Computed values

r²SCAN gives Ga4 Mn2 Sc1 (I4/mmm, tetragonal) an average DOS within approximately ±0.4 eV of the Fermi level of 0.511 states/eV per atom, a spin polarization near the Fermi level of -11.52 % and a maximum site-projected spin moment of 2.966 μ_B.
r²SCAN predicts that the (010) surface of MgCdSSe (Pm) (14.6 Å film) has an E_surf of 0.50 J/m2.
mBEEF predicts that Al7 Cu1 Ni1 Pt3 (Amm2, orthorhombic) has an average DOS within approximately ±0.4 eV of the Fermi level of 0.358 states/eV per atom.
PBEsol predicts that the (010) Al2 Si2 Sr3 surface (Immm, orthorhombic) (thickness t = 7.1 Å) has a work function φ of 3.31 eV.